Calculated properties

rev-vdW-DF2 predicts that SiFCH3* → CH3* + SiF* on Si-terminated TaSi2(10-12) (remark: this method missed its lab check; the barrier may be too low, as DFT didn't follow the whole path) has an activation barrier from the adsorbed reactant of 0.84 eV.

rev-vdW-DF2 predicts that the reaction Ni(acac)2(g) + 2 SiH3CH3(g) → NiSi2(s) + 2 CH3C(O)CHCCH2(g) + 2 HCHO(g) + 5 H2(g) (acac: acetylacetonate) (remark: this method missed its lab check, putting depositions too far uphill) has an electronic reaction energy of 6.15 eV, a reaction free energy with each gas at 1 bar (200 °C) of 1.29 eV, a reaction free energy with each gas at 1 bar (300 °C) of 0.45 eV and a reaction free energy with each gas at 1 bar (400 °C) of -0.39 eV.

r2SCAN meta-GGA gives Pca2_1 Hf0.5Zr0.5O2:(Al,Sc) with 3.12% Al and 3.12% Sc on the cation sublattice and 1.56% charge-compensating V_O on the O sublattice (relaxed lattice parameters and positions (zero stress), one Hf15Zr15AlScO63 SQS, no configurational averaging) (remark: not checked against measurements) a calculated band gap (counting any defect levels) of 4.23 eV.

ωB97M-V without VV10//ωB97X-D3(BJ) predicts that gaseous SeOF3 (name: trifluorooxoselenium) (remark: not checked against measurements) has a mean static electronic polarizability of 5.71 Å³.